Simulation summary

formula; space group; case; functional; remark; result
Al3AsSb2; P3m1; biaxially strained by +1.5% in the (11-20) plane; PET-MAD-S 1.6+D3(BJ) (machine-learned potential); -; "strain-induced change in total energy 4.143 meV/atom; mean in-plane stress σ∥ (positive = tensile) 1.669 GPa"
1T-hafnium(IV) selenide; -; biaxially strained by +1% in the (0001) plane; MACE-MPA-0+D3(BJ) (machine-learned potential); -; "strain-induced change in total energy 1.850 meV/atom; mean in-plane stress σ∥ (positive = tensile) 1.210 GPa"
tellurium-I; -; uniaxial strain ε = -1.5% along [1-100]; DFT-LDA; -; "strain-induced change in total energy 0.744 meV/atom; uniaxial normal stress (compression negative) -0.530 GPa"
In2AlN3; P3m1; biaxially strained by -1% in the (0001) plane; DFT (PBE); -; "strain-induced change in total energy 2.746 meV/atom; mean in-plane stress σ∥ (positive = tensile) -2.820 GPa"
zinc metasilicate; Cm; uniaxial strain ε = +2% along [001]; DFT (PBEsol); -; "strain-induced change in total energy 1.056 meV/atom; uniaxial normal stress (compression negative) 1.735 GPa"
rock-salt magnesium sulphide; -; uniaxial strain ε = -1.5% along [001]; RPBE; -; "strain-induced change in total energy 1.640 meV/atom; uniaxial normal stress (compression negative) -1.809 GPa"
LaRu3As2; P6/mmm; biaxially strained by -0.8% in the (0001) plane; DFT (PBEsol); doubtful; strain-induced change in total energy 1.759 meV/atom
AlB2P3; P3m1; -0.5% uniaxial strain along [0001]; PET-OMAD-S (machine-learned potential); -; "strain-induced change in total energy 0.270 meV/atom; uniaxial normal stress (compression negative) -1.288 GPa"